Simulation summary

At the the study of a defect (r2SCAN, against HSE06's band edges, with one trapped carrier's self-interaction removed) level, O vacancy in AcTaO4 (P21/c) shows a formation energy of V_O at midgap in the O-poor limit of -1.88 eV. At the DFT-r2SCAN level, Mn<sub>2</sub>Au<sub>3</sub> (#213) shows a largest site-resolved magnetic moment of 3.96 μB, a saturation magnetization of 0.00 T, an absolute DOS spin polarization at E<sub>F</sub> of 0.00 % and a ferromagnetic stabilization energy relative to the lowest competing magnetic order of -293 meV per magnetic atom. According to DFT-HSE06, Be<sub>4</sub>ThN<sub>4</sub> (#65) has a computed E<sub>g</sub>^dir of 2.49 eV and a computed band gap including spin-orbit coupling of 2.34 eV. At the DFT-r2SCAN level, Ag<sub>4</sub>TiSnS<sub>6</sub> (#143) shows a density of 5.27 g/cm3, an energy above the lowest-energy combination of other phases of 29 meV atom⁻¹ and a cohesive energy E<sub>c</sub> of 3.64 eV/atom. At the r2SCAN+U level, CuScTi<sub>10</sub>O<sub>22</sub> (#12) shows an E<sub>f</sub> of -3.20 eV/atom. According to DFT-HSE06, chalcopyrite zinc germanium arsenide (#122) has a computed E<sub>g</sub>^dir of 1.04 eV and a computed band gap including spin-orbit coupling of 0.95 eV. In experiments on ZnGeAs2 (I-42d), the band gap is 1.15 eV (chalcopyrite, at Γ). At the r2SCAN+rVV10 level, Ca<sub>4</sub>SnAs<sub>4</sub> (#4) shows a volume of 26.2 Å³ per atom. At the DFT-r2SCAN level, Na<sub>8</sub>Bi<sub>3</sub>Nb<sub>5</sub>O<sub>24</sub> (#146) shows an E<sub>f</sub> of -2.16 eV/atom. According to r2SCAN+rVV10, ordered In<sub>0.875</sub>Al<sub>0.125</sub>As(10-10) surface (#156) has a surface energy γ of 0.63 J/m^2. According to r2SCAN+U+rVV10, TiVO<sub>4</sub> (#12) has a modulus of rigidity of 68 GPa and a Young's modulus of 181 GPa. At the DFT-r2SCAN level, La<sub>3</sub>Sb<sub>2</sub>Se<sub>3</sub> (#139) shows a density of 6.35 g/cm3, an energy above the lowest-energy combination of other phases of 28 meV atom⁻¹, a cohesive energy E<sub>c</sub> of 4.94 eV/atom and a density of states at the Fermi energy of 0.19 per eV per atom. At the the study of a defect (r2SCAN+rVV10, along one configuration coordinate) level, C on the N site in ordered Hf<sub>0.5</sub>Zr<sub>0.5</sub>NI<sub>0.5</sub>Br<sub>0.5</sub> (#3) shows a defect Huang-Rhys factor S of 4.8 and an acceptor-related photoluminescence bandwidth (room temperature) of 0.33 eV.